Calculations on an In atom (bonded to 5 O; to 6 O without the defect; 3.77 Å from the defect) at interstitial H (charge +1; as a hydroxyl; nearest metals Zn at 2.4 Å, In at 2.5 Å, Ga at 2.6 Å, Ga at 2.9 Å and In at 2.9 Å) in amorphous In-Ga-Zn oxide (In:Ga:Zn = 3:1:2) with r²SCAN (remark: not checked against measurements; a learned potential made the glass; includes a lasting rearrangement of the glass; without the cell's charged background, about 0.2 eV higher per unit of positive charge; with the core hole its sign may differ) yield an initial-state chemical shift of the In 1s binding energy from its mean in the defect-free film of -0.28 eV and an initial-state ΔBE(In 1s) vs. the same atom without the defect of 0.02 eV.
With r²SCAN, we obtain for an In atom (neighbours O at 2.09, 2.14, 2.20, 2.28 and 2.31 Å; H at 1.83 Å; nearest metal Zn at 3.00 Å; 1.83 Å from the defect) at an O vacancy holding one H (charge -1; as H on metal; the missing O was bonded to 3 In and 1 Zn; nearest metals Zn at 1.7 Å, In at 2.0 Å, In at 2.3 Å, In at 2.3 Å and Zn at 3.0 Å) in amorphous form of InGaZnO4 (remark: not checked against measurements; a learned potential made the glass; it may ionize in a larger cell; metals trap two of the electrons, and in HSE06 such forms are almost never as stable as charge +1; without the cell's charged background, about 0.2 eV higher per unit of positive charge; with the core hole its sign may differ) an initial-state chemical shift of the In 1s binding energy from its mean in the defect-free film of -0.14 eV and an initial-state ΔBE(In 1s) vs. the same atom without the defect of -0.10 eV.
Calculations on an In atom (bonded to 4 O; to 5 O without the defect; 2.59 Å from the defect) at an O vacancy (charge +2; the missing O was bonded to 2 In and 1 Ga; nearest metals In at 2.5 Å, In at 2.6 Å, Ga at 2.9 Å, Ga at 3.1 Å and In at 3.5 Å) in a-In-Ga-O (cation ratio In:Ga = 3:1) with r²SCAN (remark: not checked against measurements; a learned potential made the glass; without the cell's charged background, about 0.2 eV higher per unit of positive charge; with the core hole its sign may differ) yield an initial-state chemical shift of the In 1s binding energy from its mean in the defect-free film of 0.24 eV and an initial-state ΔBE(In 1s) vs. the same atom without the defect of 0.11 eV.
Calculations on an In atom (bonded to 5 O; to 4 O without the defect; 2.43 Å from the defect) at interstitial H (charge -1; as a hydroxyl; nearest metals In at 2.4 Å, In at 2.6 Å, In at 2.6 Å, In at 2.9 Å and In at 3.0 Å) in a-In-Zn-O (cation ratio In:Zn = 5:1) with r²SCAN (remark: not checked against measurements; a learned potential made the glass; it may ionize in a larger cell; metals trap two of the electrons, and in HSE06 such forms are almost never as stable as charge +1; includes a lasting rearrangement of the glass; without the cell's charged background, about 0.2 eV higher per unit of positive charge; with the core hole its sign may differ) yield an initial-state chemical shift of the In 1s binding energy from its mean in the defect-free film of 0.20 eV and an initial-state ΔBE(In 1s) vs. the same atom without the defect of 0.38 eV.
With r²SCAN, we obtain for an In atom (with a share of the trapped electrons; neighbours O at 2.13, 2.22 and 2.32 Å; nearest metal In at 2.77 Å; 4.4 Å from the defect) at interstitial H (charge -1; as a hydroxyl; nearest metals In at 2.5 Å, In at 2.7 Å, Ga at 2.8 Å, In at 2.8 Å and In at 2.9 Å) in In-Ga-Zn oxide (amorphous, 2:2:1 metal atomic ratio) (remark: not checked against measurements; a learned potential made the glass; metals trap two of the electrons, and in HSE06 such forms are almost never as stable as charge +1; without the cell's charged background, about 0.2 eV higher per unit of positive charge; with the core hole its sign may differ) an initial-state chemical shift of the In 1s binding energy from its mean in the defect-free film of 0.57 eV and an initial-state ΔBE(In 1s) vs. the same atom without the defect of -0.10 eV.
With r²SCAN, we obtain for an In atom (bonded to 5 O; 3.90 Å from the defect) at interstitial H (charge +1; as a hydroxyl; nearest metals In at 2.6 Å, In at 2.6 Å, In at 2.6 Å, In at 3.1 Å and In at 3.5 Å) in amorphous In2O3 (remark: not checked against measurements; a learned potential made the glass; without the cell's charged background, about 0.2 eV higher per unit of positive charge; with the core hole its sign may differ) an initial-state chemical shift of the In 1s binding energy from its mean in the defect-free film of -0.18 eV and an initial-state ΔBE(In 1s) vs. the same atom without the defect of 0.00 eV.
Calculations on an In atom (bonded to 6 O; 3.67 Å from the defect) at interstitial H (charge -1; as a hydroxyl; nearest metals Ga at 2.5 Å, In at 2.5 Å, Ga at 2.6 Å, Ga at 3.0 Å and Ga at 3.0 Å) in In-Ga-Zn oxide (amorphous, 2:3:1 metal atomic ratio) with r²SCAN (remark: not checked against measurements; a learned potential made the glass; it may ionize in a larger cell; metals trap two of the electrons, and in HSE06 such forms are almost never as stable as charge +1; without the cell's charged background, about 0.2 eV higher per unit of positive charge; with the core hole its sign may differ) yield an initial-state chemical shift of the In 1s binding energy from its mean in the defect-free film of -0.18 eV and an initial-state ΔBE(In 1s) vs. the same atom without the defect of -0.01 eV.
With r²SCAN, we obtain for an In atom (bonded to 6 O; 3.89 Å from the defect) at interstitial H (charge -1; as H on metal; nearest metals Zn at 1.6 Å, Ga at 1.8 Å, In at 3.1 Å, Ga at 3.2 Å and Ga at 3.2 Å) in In-Ga-Zn oxide (amorphous, 1:2:1 metal atomic ratio) (remark: not checked against measurements; a learned potential made the glass; usually not the lowest form at this charge; without the cell's charged background, about 0.2 eV higher per unit of positive charge; with the core hole its sign may differ) an initial-state chemical shift of the In 1s binding energy from its mean in the defect-free film of -0.18 eV and an initial-state ΔBE(In 1s) vs. the same atom without the defect of -0.25 eV.
Calculations on an In atom (bonded to 6 O; to 5 O without the defect; 2.81 Å from the defect) at interstitial H (charge -1; as a hydroxyl; nearest metals Zn at 2.7 Å, Ga at 2.7 Å, Zn at 2.7 Å, In at 2.8 Å and In at 3.0 Å) in In-Ga-Zn oxide (amorphous, 4:2:3 metal atomic ratio) with r²SCAN (remark: not checked against measurements; a learned potential made the glass; metals trap two of the electrons, and in HSE06 such forms are almost never as stable as charge +1; includes a lasting rearrangement of the glass; without the cell's charged background, about 0.2 eV higher per unit of positive charge; with the core hole its sign may differ) yield an initial-state chemical shift of the In 1s binding energy from its mean in the defect-free film of 0.01 eV and an initial-state ΔBE(In 1s) vs. the same atom without the defect of -0.16 eV.
With r²SCAN, we obtain for an In atom (bonded to 5 O; 3.29 Å from the defect) at an O vacancy holding one H (charge +1; as H on metal; the missing O was bonded to 3 In; nearest metals In at 2.1 Å, In at 2.3 Å, In at 2.6 Å, In at 2.9 Å and In at 3.3 Å) in In-Ga-Zn oxide (amorphous, 5:1:6 metal atomic ratio) (remark: not checked against measurements; a learned potential made the glass; without the cell's charged background, about 0.2 eV higher per unit of positive charge; with the core hole its sign may differ) an initial-state chemical shift of the In 1s binding energy from its mean in the defect-free film of 0.16 eV and an initial-state ΔBE(In 1s) vs. the same atom without the defect of 0.06 eV.
Calculations on an In atom (neighbours O at 2.15, 2.15, 2.17, 2.21, 2.22 and 2.44 Å; nearest metal In at 3.24 Å; 2.68 Å from the defect) at interstitial H (charge +1; as a hydroxyl; nearest metals Zn at 2.3 Å, In at 2.6 Å, In at 2.7 Å, In at 2.7 Å and Zn at 3.0 Å) in In-Ga-Zn oxide (amorphous, 5:1:3 metal atomic ratio) with r²SCAN (remark: not checked against measurements; a learned potential made the glass; without the cell's charged background, about 0.2 eV higher per unit of positive charge; with the core hole its sign may differ) yield an initial-state chemical shift of the In 1s binding energy from its mean in the defect-free film of 0.30 eV and an initial-state ΔBE(In 1s) vs. the same atom without the defect of 0.45 eV.
Calculations on an In atom (bonded to 6 O; 3.15 Å from the defect) at interstitial H (charge +1; as a hydroxyl; nearest metals Ga at 2.4 Å, In at 2.5 Å, Zn at 2.6 Å, In at 2.6 Å and Zn at 3.0 Å) in amorphous In-Ga-Zn oxide (In:Ga:Zn = 2:1:1) with r²SCAN (remark: not checked against measurements; a learned potential made the glass; without the cell's charged background, about 0.2 eV higher per unit of positive charge; with the core hole its sign may differ) yield an initial-state chemical shift of the In 1s binding energy from its mean in the defect-free film of 0.23 eV and an initial-state ΔBE(In 1s) vs. the same atom without the defect of 0.11 eV.
Calculations on an In atom (bonded to 5 O; to 6 O without the defect; 2.84 Å from the defect) at an O vacancy (charge +2; the missing O was bonded to 4 In; nearest metals In at 2.1 Å, In at 2.2 Å, In at 2.4 Å, In at 2.8 Å and Zn at 3.0 Å) in a-In-Zn-O (cation ratio In:Zn = 1:2) with r²SCAN (remark: not checked against measurements; a learned potential made the glass; includes a lasting rearrangement of the glass; without the cell's charged background, about 0.2 eV higher per unit of positive charge; with the core hole its sign may differ) yield an initial-state chemical shift of the In 1s binding energy from its mean in the defect-free film of 0.02 eV and an initial-state ΔBE(In 1s) vs. the same atom without the defect of -0.13 eV.
Calculations on an In atom (neighbours O at 2.11, 2.23, 2.24, 2.25 and 2.62 Å; H at 1.73 Å; nearest metal Ga at 3.12 Å; 1.73 Å from the defect) at interstitial H (charge -1; as H on metal; nearest metals In at 1.7 Å, Ga at 2.6 Å, Zn at 2.7 Å, Ga at 2.8 Å and Zn at 3.1 Å) in In-Ga-Zn oxide (amorphous, 2:1:3 metal atomic ratio) with r²SCAN (remark: not checked against measurements; a learned potential made the glass; usually not the lowest form at this charge; includes a lasting rearrangement of the glass; without the cell's charged background, about 0.2 eV higher per unit of positive charge; with the core hole its sign may differ) yield an initial-state chemical shift of the In 1s binding energy from its mean in the defect-free film of 0.06 eV and an initial-state ΔBE(In 1s) vs. the same atom without the defect of -0.25 eV.
With r²SCAN, we obtain for an In atom (with a share of the trapped electrons; neighbours O at 2.06, 2.18, 2.21 and 2.35 Å; nearest metal In at 2.77 Å; 3.78 Å from the defect) at interstitial H (charge -1; as a hydroxyl; nearest metals Ga at 2.3 Å, Ga at 2.5 Å, In at 2.7 Å, Ga at 2.9 Å and In at 3.1 Å) in a-In-Ga-O (cation ratio In:Ga = 1:2) (remark: not checked against measurements; a learned potential made the glass; metals trap two of the electrons, and in HSE06 such forms are almost never as stable as charge +1; without the cell's charged background, about 0.2 eV higher per unit of positive charge; with the core hole its sign may differ) an initial-state chemical shift of the In 1s binding energy from its mean in the defect-free film of 0.12 eV and an initial-state ΔBE(In 1s) vs. the same atom without the defect of 0.23 eV.
With r²SCAN, we obtain for an In atom (bonded to 6 O; 2.74 Å from the defect) at interstitial H (charge -1; as a hydroxyl; nearest metals In at 2.6 Å, In at 2.7 Å, In at 2.9 Å, In at 2.9 Å and Ga at 3.2 Å) in In-Ga-Zn oxide (amorphous, 3:2:1 metal atomic ratio) (remark: not checked against measurements; a learned potential made the glass; it may ionize in a larger cell; metals trap two of the electrons, and in HSE06 such forms are almost never as stable as charge +1; without the cell's charged background, about 0.2 eV higher per unit of positive charge; with the core hole its sign may differ) an initial-state chemical shift of the In 1s binding energy from its mean in the defect-free film of -0.35 eV and an initial-state ΔBE(In 1s) vs. the same atom without the defect of 0.05 eV.
With r²SCAN, we obtain for an In atom (bonded to 6 O; 3.94 Å from the defect) at interstitial H (charge -1; as a hydroxyl; nearest metals Ga at 2.4 Å, Zn at 2.7 Å, Ga at 2.8 Å, Zn at 2.8 Å and Zn at 3.0 Å) in In-Ga-Zn oxide (amorphous, 3:1:1 metal atomic ratio) (remark: not checked against measurements; a learned potential made the glass; it may ionize in a larger cell; metals trap two of the electrons, and in HSE06 such forms are almost never as stable as charge +1; includes a lasting rearrangement of the glass; without the cell's charged background, about 0.2 eV higher per unit of positive charge; with the core hole its sign may differ) an initial-state chemical shift of the In 1s binding energy from its mean in the defect-free film of 0.07 eV and an initial-state ΔBE(In 1s) vs. the same atom without the defect of 0.14 eV.
Calculations on an In atom (bonded to 6 O; 3.91 Å from the defect) at an O vacancy (charge 0; the missing O was bonded to 2 In and 1 Zn; nearest metals In at 1.7 Å, Zn at 1.7 Å, In at 1.8 Å, Zn at 3.4 Å and Zn at 3.5 Å) in a-In-Zn-O (cation ratio In:Zn = 1:1) with r²SCAN (remark: not checked against measurements; a learned potential made the glass; with the core hole its sign may differ) yield an initial-state chemical shift of the In 1s binding energy from its mean in the defect-free film of -0.31 eV and an initial-state ΔBE(In 1s) vs. the same atom without the defect of -0.10 eV.